1. TaHfSc₂O (P4/mmm): PBEsol lowest zone-centre optic mode frequency (negative when imaginary) 106.3 cm-1
2. Ag₂Sc₂Sr₃O₅Se₂ (I4/mmm): PBEsol lowest zone-centre optic mode frequency (negative when imaginary) -42.88 cm-1
3. hexagonal trilithium phosphide, pressure: 6 GPa: PBEsol lowest zone-centre optic mode frequency (negative when imaginary) 134.3 cm-1
4. HfCd₆O₈ (Fm-3m): HSE06 lowest zone-centre optic mode frequency (negative when imaginary) 53.25 cm-1
5. PbCdCu₂S₂Se₂ (Fmm2), lattice parameters set to Cu₂CdVS₂Se₂ values: r2SCAN lowest zone-centre optic mode frequency (negative when imaginary) 23.26 cm-1
6. MnZrSr₂O₆ (Fm-3m): PBEsol (remark: not the ground state) lowest zone-centre optic mode frequency (negative when imaginary) -99.20 cm-1
7. wurtzite zinc monoxide (P6₃mc), [1-100]–[11-20] shear strain: +1.5%: HSE06 lowest zone-centre optic mode frequency (negative when imaginary) 98.25 cm-1
8. BiCa₂Br (R-3m), +2% axial strain in the [0001] direction: LDA lowest zone-centre optic mode frequency (negative when imaginary) 48.05 cm-1